Computed values

* monoclinic HfTa2Te6 (C2/m), under 2 GPa pressure: rev-vdW-DF2 mean atomic volume 26.2 A^3/atom
* orthorhombic Hf3GaN2 (Immm): DFT (LDA) density of electronic states g(E) within roughly 0.2 eV on either side of the Fermi level 0.291 states/eV per atom
* tetragonal InMn2Rh3 (P4/mmm): EV93 density of electronic states g(E) within roughly 0.2 eV on either side of the Fermi level 0.640 states/eV per atom, spin polarisation of the electronic states near the Fermi level 71.35 %, largest local magnetic moment (spin contribution) 3.537 μ_B
* orthorhombic HfTaW2Si4 (Pmmm): AM05 (remark: doubtful: it includes the strain energy of another functional's geometry) formation energy from the elements -0.19 eV atom⁻¹
* TaNb2Ni2Al7 (Cm), +3% uniaxial strain along [010]: BEEF-vdW mean atomic volume 15.6 A^3/atom
* CsAlSe2 (Immm), at 8 GPa: DFT (LDA) mean atomic volume 24.6 A^3/atom
* V2Se (P4/nmm), +2.4% uniaxial strain along [001]: HSE06+D3(BJ) calculated energy band gap 0.00 eV
* Li14Mn2O9 (P-3): PBEsol+U net magnetization 0.40 μB per atom
* tetragonal C5H12Se4 (I-4): SCAN (remark: doubtful) CBM effective mass 1.09 m_e
* Cd2SnGeP3As (Cm): DFT-PBEsol relative energy E_rel (reference: P1 ordering) 37.66 meV atom⁻¹
* GaBN2 (P-6m2): r2SCAN+rVV10 (remark: doubtful: two programs disagree under rev-vdW-DF2) c-axis length 6.747 Å
* tetragonal MnAgIn2Te4 (I-42m): DFT-PBEsol density of electronic states g(E) within roughly 0.2 eV on either side of the Fermi level 0.356 states/eV per atom, spin polarisation of the electronic states near the Fermi level -75.89 %, Hill shear modulus 10.07 GPa, Hill-averaged Young's modulus 27.77 GPa, elastic constant C11 49.53 GPa, elastic constant C12 32.42 GPa
* C14H12F4Br2N2 (P21/c): r2SCAN+D3(BJ) (remark: doubtful: the cell isn't fully relaxed) formation energy from the elements -0.32 eV atom⁻¹
* orthorhombic HfSn2 (Cmcm), under +4.5% shear between [001] and [010]: DFT-r2SCAN density of electronic states g(E) within roughly 0.2 eV on either side of the Fermi level 0.345 states/eV per atom, strain energy per atom 7.407 meV atom⁻¹, shearing stress 2.191 GPa
* Pd2AsTe (P-6m2): DFT-HSE06 compression modulus 122 GPa
* trigonal VPt2S2Se4 (P-3m1), in the ferromagnetic phase: r2SCAN+D3(BJ) formation energy from the elements -0.60 eV atom⁻¹
* NbMo4PtAl2 (Pm): HSEsol+SOC mean atomic volume 15.1 A^3/atom
* monoclinic Cu2CdSiS2Se2 (C2): DFT-r2SCAN orientationally averaged effective hole mass (harmonic average) 0.457 m_e
* orthorhombic RuCoNi2 (Imm2), +1.5% strain applied along the [001] axis: PET-OMat-S (machine-learned potential) strain energy per atom 1.905 meV atom⁻¹, applied uniaxial stress (σ > 0 for tension) 3.481 GPa
* triclinic Y2SnTe4 (P1), P1 ordering: DFT-HSE06 formation energy from the elements -1.25 eV atom⁻¹
* tetragonal FeNiCu2 (I-4m2), lattice parameters set to FePtCu2 values: DFT (LDA) net magnetization 0.87 μB per atom
* tetragonal ordered BeS0.5Se0.5 (I-42d), -3% (100) biaxial strain: PBEsol+D3(BJ) calculated energy band gap 2.21 eV
* orthorhombic Mg2AuInS4 (Amm2): DFT-PBEsol mean atomic volume 22.9 A^3/atom
* hexagonal Co2Si (P6_3/mmc): DFT-r2SCAN mass density 7.809 g/cc, mean nearest-neighbour (NN) spacing 2.288 Å, lattice parameter along the a axis 3.852 Å, c-axis length 4.831 Å, mean distance between the Co site and its first-shell neighbors 2.475 Å; vs expt.: Co2Si (α (orthorhombic), Pnma): density = 7.42 g/cm³